Computed values

Crystal & Functional & Remark & Result \\
\hline
interstitial O$_2$ molecule in amorphous In-Ga-Zn oxide (In:Ga:Zn = 1:3:2) & HSE06 (relaxed in HSE06) & a learned potential made the glass; not checked against measurements; it may sooner change its charge at most sites; a lower hop is often missed; one hop doesn't show how mobile it is; the sites that gave a value needn't be typical & scatter (one standard deviation) among sites beside voids of the barrier for the easiest single jump of O$_2$ to another position in charge state 0 1.19 eV \\
an interstitial N2 molecule in amorphous Ga-Zn oxide (Ga:Zn = 1:1) & HISS & a learned potential made the glass; not checked against measurements; a lower hop is often missed; one hop doesn't show how mobile it is & scatter (one standard deviation) among sites beside voids of the barrier for the easiest single jump of N$_2$ to another position in charge state 0 0.45 eV \\
amorphous In-Ga-O (In:Ga = 1:5) containing one interstitial O$_2$ molecule & DD-PBE0 & a learned potential made the glass; not checked against measurements; only 4 of 8 sites gave a value; it may sooner change its charge at most sites; a lower hop is often missed; one hop doesn't show how mobile it is; the sites that gave a value needn't be typical & scatter (one standard deviation) among sites beside voids of the barrier for the easiest single jump of O$_2$ to another position in charge state 0 0.79 eV \\
interstitial N$_2$ molecule in amorphous In-Ga-Zn oxide (In:Ga:Zn = 5:1:3) & HSE06 hybrid DFT & a learned potential made the glass; not checked against measurements; a lower hop is often missed; one hop doesn't show how mobile it is & scatter (one standard deviation) among sites beside voids of the barrier for the easiest single jump of N$_2$ to another position in charge state 0 0.82 eV \\
interstitial molecular N$_2$ in low-density amorphous InGaZnO$_4$ (ρ = 5.53 g/cm³) & HSE06 hybrid DFT & a learned potential made the glass; not checked against measurements; a lower hop is often missed; one hop doesn't show how mobile it is & scatter (one standard deviation) among sites beside voids of the barrier for the easiest single jump of N$_2$ to another position in charge state 0 1.09 eV \\